Calculations on InSbSe2Te (R3m) with DFT-LDA (remark: doubtful: it includes the strain energy of another functional's geometry) yield a formation energy of -0.3 eV/atom.